PBEsol gives ZnMg₂S₂Se in C2 a shear sound speed (polycrystalline) of 3.219 km/s and a Debye temperature derived from elastic moduli of 402.9 K.
PBEsol gives HfTi₂N in Cmmm a shear sound speed (polycrystalline) of 3.433 km/s and a Debye temperature derived from elastic moduli of 465.6 K.
EAM (force field) predicts that Ag₂AuCu₅ in Imma has a shear sound speed (polycrystalline) of 1.467 km/s and a Debye temperature derived from elastic moduli of 204.5 K.
PET-OMAD-S (machine-learned potential) predicts that AgZnTe₂ in Amm2 has a shear sound speed (polycrystalline) of 1.232 km/s and a Debye temperature derived from elastic moduli of 135.4 K.